Calculated properties

We ran DFT-r2SCAN on Cs₂K₂NaLi₃Te₄ (space group #42) and found that its mean distance from Li to its 4 nearest neighbours is 2.930 Å.
When Li₂Al₂SeTe₃ (space group #5) is calculated with DFT-HSE06, the mean distance from Li to its 4 nearest neighbours is 2.720 Å.
We ran DFT-r2SCAN on Li₂BiAsO₆ (space group #5) and found that its mean distance from Li to its 4 nearest neighbours is 2.007 Å.
When Li₂PbSnS₂Se₂ (space group #5) is calculated with DFT-r2SCAN, the mean distance from Li to its 4 nearest neighbours is 2.544 Å.